low-density amorphous InGaZnO₄ (4.75 g/cm³), Ga atom (bonded to 4 O at 1.81 to 1.89 Å) (the highest in coupling of 4 such), sample 8, generated by quenching, no defect introduced
functional: HSE06 on r²SCAN geometries
remark: such values missed their lab check; a learned potential made the glass
quadrupole coupling C_Q of ⁷¹Ga: 20.5 MHz